amorphous In-Zn oxide (In:Zn = 5:1), In atom (bonded to 6 O; 3.18 Å from the defect) at interstitial H (charge -1; as a hydroxyl; nearest metals Zn at 2.1 Å, In at 2.5 Å, In at 2.5 Å, In at 2.6 Å and In at 3.2 Å) by r²SCAN (remark: such values missed their lab check, which had only other elements; a learned potential made the glass; it may ionize in a larger cell; metals trap two of the electrons, and in HSE06 such forms are almost never as stable as charge +1) → nuclear quadrupole interaction constant C_Q(¹¹⁵In) -132 MHz, quadrupolar asymmetry 0.37
amorphous oxide with a metal composition of In:Ga:Zn = 10:1:1, In atom (bonded to 6 O; 2.96 Å from the defect) at interstitial H (charge -1; as H on metal; nearest metals In at 2.0 Å, In at 2.0 Å, In at 2.5 Å, In at 3.0 Å and Zn at 3.1 Å) by LAK on r²SCAN geometries (remark: such values missed their lab check, which had only other elements; a learned potential made the glass; usually not the lowest form at this charge) → nuclear quadrupole interaction constant C_Q(¹¹⁵In) -134 MHz
amorphous oxide with a metal composition of In:Ga:Zn = 1:3:2, In atom (bonded to 6 O; 2.74 Å from the defect) at interstitial H (charge +1; as a hydroxyl; nearest metals Zn at 2.4 Å, Ga at 2.4 Å, In at 2.7 Å, Zn at 3.1 Å and In at 3.1 Å) by r²SCAN (remark: such values missed their lab check, which had only other elements; a learned potential made the glass) → nuclear quadrupole interaction constant C_Q(¹¹⁵In) -208 MHz, quadrupolar asymmetry 0.66
InGaZnO4 (amorphous, quench rate = 3 K/ps), In atom (bonded to 6 O at 2.09 to 2.22 Å), melt-quench model no. 8, without defects by LAK on r²SCAN geometries (remark: such values missed their lab check, which had only other elements; a learned potential made the glass) → nuclear quadrupole interaction constant C_Q(¹¹⁵In) -155 MHz
amorphous In-Ga-O with In:Ga = 2:1, In atom (bonded to 6 O; to 5 O without the defect; 2.73 Å from the defect) at interstitial H (charge +1; as a hydroxyl; nearest metals Ga at 2.4 Å, In at 2.7 Å, Ga at 2.8 Å, Ga at 3.0 Å and In at 3.2 Å) by r²SCAN (remark: such values missed their lab check, which had only other elements; a learned potential made the glass; the sign means little, as η is near 1) → nuclear quadrupole interaction constant C_Q(¹¹⁵In) -258 MHz, quadrupolar asymmetry 0.98
amorphous oxide with a metal composition of In:Ga:Zn = 3:1:1, In atom (bonded to 5 O; 3.03 Å from the defect) at interstitial H (charge +1; as a hydroxyl; nearest metals In at 2.6 Å, In at 2.7 Å, In at 2.8 Å, Ga at 2.8 Å and In at 3.0 Å) by HSE06 on r²SCAN geometries (remark: such values missed their lab check, which had only other elements; a learned potential made the glass) → nuclear quadrupole interaction constant C_Q(¹¹⁵In) -197 MHz
amorphous In-Zn-O with In:Zn = 1:1, In atom (bonded to 6 O; 2.34 Å from the defect) at interstitial H (charge +1; as a hydroxyl; nearest metals In at 2.3 Å, Zn at 2.5 Å, In at 2.6 Å, In at 2.6 Å and In at 2.9 Å) by r²SCAN (remark: such values missed their lab check, which had only other elements; a learned potential made the glass) → nuclear quadrupole interaction constant C_Q(¹¹⁵In) -105 MHz, quadrupolar asymmetry 0.08
amorphous oxide with a metal composition of In:Ga:Zn = 1:1:2, In atom (with a share of the trapped electrons; neighbours O at 2.10, 2.21, 2.22 and 2.64 Å; nearest metal Zn at 2.60 Å; 1.75 Å from the defect) at an O vacancy holding one H (charge -1; as H on metal; the missing O was bonded to 2 Ga and 1 Zn; nearest metals In at 1.8 Å, Zn at 2.1 Å, Ga at 2.7 Å, In at 3.0 Å and Ga at 3.1 Å) by r²SCAN (remark: such values missed their lab check, which had only other elements; a learned potential made the glass; it may ionize in a larger cell; metals trap two of the electrons, and in HSE06 such forms are almost never as stable as charge +1; the sign means little, as η is near 1) → nuclear quadrupole interaction constant C_Q(¹¹⁵In) -306 MHz, quadrupolar asymmetry 0.96